monoclinic HfO2 (P21/c), Al on Hf's site next to interstitial Cu, charge +2, atom: O with 1 Cu at 1.81 Å, 1 Al at 2.19 Å and 2 Hf at 2.26 to 2.28 Å, 1.8 Å from the defect by HSE06 ΔSCF on r²SCAN geometries (remark: such values missed their lab check) => O 1s binding energy shift with respect to the corresponding site in the pristine bulk 1.16 eV, O 1s core-level binding energy shift relative to the average over O sites in the perfect crystal 0.90 eV
rhombohedral perovskite lanthanum aluminium oxide, substitutional F on the O site complexed with substitutional Mg on the Al site (F_O–Mg_Al), charge 0, atom: O with 1 Al at 1.85 Å, 1 Mg at 1.99 Å and 4 La at 2.46 to 2.91 Å, 2.0 Å from the defect by PBEsol ΔSCF on r²SCAN geometries (remark: such values missed their lab check) => ΔBE(O 1s) vs. defect-free bulk -0.33 eV
amorphous SiO2 surface with OH at an areal density of 4.1 nm⁻², O atom (in C2H7O3Si; bonded to C and Si; accepting an H bond from O) of the adsorbed product of the step O-Si(OMe)3* + H2O → O-Si(OH)(OMe)2* + MeOH (earlier: Si(OMe)4 binds at O-H and loses OMe as MeOH), adsorbed at an areal density of 0.69/nm² by PBEsol ΔSCF on r²SCAN+rVV10 geometries (remark: not checked against measurements; one small patch, and a learned potential made the glass; the surface is metastable, as it has a lower form; the product may have lower forms) => core-level O 1s binding-energy shift (relative to O bonded to C and Si in gaseous Si(OMe)4) 0.32 eV
β-Ga2O3 (C2/m), Zr on Ga's site next to a vacancy of Ga, charge -2, on the Ga site with 4 O at 1.84 to 1.87 Å, atom: O with 2 Ga at 1.96 Å and 1 Zr at 2.05 Å, 2.0 Å from the defect by PBEsol ΔSCF on r²SCAN geometries (remark: such values missed their lab check) => O 1s binding energy shift with respect to the corresponding site in the pristine bulk -1.18 eV, O 1s core-level binding energy shift relative to the average over O sites in the perfect crystal -1.40 eV
amorphous In2O3, O atom (neighbours In at 2.13 Å (which has 4 O), In at 2.16 Å (6 O), In at 2.19 Å (5 O); 2.75 Å from the defect) at interstitial H (charge -1; as H on metal; nearest metals In at 1.8 Å, In at 2.0 Å, In at 3.1 Å, In at 3.2 Å and In at 3.2 Å) by HSE06 ΔSCF on r²SCAN geometries (remark: not checked against measurements; a learned potential made the glass; usually not the lowest form at this charge; without the cell's charged background, about 0.2 eV higher per unit of positive charge) => ΔEB(O 1s) with respect to the pristine-film O average -0.74 eV
indium zinc oxide (amorphous, 1 In per 5 Zn), O atom (neighbours Zn at 1.98 Å (which has 4 O), Zn at 2.00 Å (4 O), In at 2.08 Å (5 O), In at 2.29 Å (6 O)), defect-free quenched configuration #5 by LAK ΔSCF on r²SCAN geometries (remark: not checked against measurements; a learned potential made the glass) => ΔEB(O 1s) with respect to the pristine-film O average -0.21 eV
amorphous SiO2 between Ru(0001) electrodes with 1.1 more O per nm², O atom (bonded to 1 Nb at 1.98 Å and 3 Ru at 2.14 to 2.20 Å; bonded to the added Nb; 1.5 Å outside the electrode's outer plane) at Nb on Si's site (2.5 Å into the amorphous SiO2 from the electrode's outer plane) in a stack by PBEsol ΔSCF on r²SCAN geometries (remark: atoms' shifts narrowly missed their lab check; one small model of the interface; the shift's zero is unsure by a few tenths of an eV) => O 1s core-level shift relative to the mean binding energy 3 to 5.5 Å from the metal in defect-free amorphous SiO2 -1.50 eV, O 1s initial-state BE shift relative to the average for atoms between 3 and 5.5 Å from the metal in pristine amorphous SiO2 1.12 eV, final-state (screening) contribution to the O 1s binding-energy shift with respect to the mean peak position 3–5.5 Å from the metal in amorphous SiO2 without the defect -2.62 eV
Si(001)/SiO2/HfO2 stack, O atom (bonded to 3 Hf at 1.99 to 2.19 Å; 2.8 Å from the defect's centre; 2.9 Å into the amorphous HfO2 from the SiO2/HfO2 interface nearest the channel's upper face) at an O vacancy (charge 0; 4.5 Å into the amorphous HfO2 from the SiO2/HfO2 interface nearest the channel's upper face) in a stack by HSE06 ΔSCF (remark: atoms' shifts narrowly missed their lab check; one small model of the interface) => EB(O 1s, with defect) − EB(O 1s, same atom without defect) -0.07 eV